{"formula": "Si₃P₄", "sg": "P31c, no. 159", "xc": "DD-r2SCANH", "theoretical bandgap energy [eV]": 1.5}
{"formula": "ordered Ga₀.₅Al₁.₅NAs", "sg": "Cm, no. 8", "xc": "HSE06 hybrid DFT", "remark": "doubtful", "theoretical bandgap energy [eV]": 0.3}
{"formula": "1T-SiTe₂", "xc": "rVV10", "theoretical bandgap energy [eV]": 0.0}
{"formula": "AlBNP", "sg": "Pmm2", "case": "-3% biaxial strain in the (010) plane, other dimensions held", "xc": "r2SCAN-L", "theoretical bandgap energy [eV]": 0.0}
{"formula": "La₂Mn₂O₃Te₂", "sg": "Immm, no. 71", "xc": "LAK", "theoretical bandgap energy [eV]": 1.3}
{"formula": "HfO2", "sg": "P42/nmc", "case": "at 5 GPa", "xc": "M06-SX", "theoretical bandgap energy [eV]": 6.8, "experiment": "HfO2 (phase not stated) at ambient pressure: band gap = 6.07 eV"}
{"formula": "SrPb₄S₅ (strontium lead sulfide)", "sg": "Immm, no. 71", "xc": "evGW0@PBEsol", "theoretical bandgap energy [eV]": 1.4}
{"formula": "RbLiSnCl₆ (rubidium lithium tin chloride)", "sg": "P312, no. 149", "case": "-1.6% equibiaxial strain in (0001)", "xc": "HSE06 hybrid DFT", "theoretical bandgap energy [eV]": 4.5}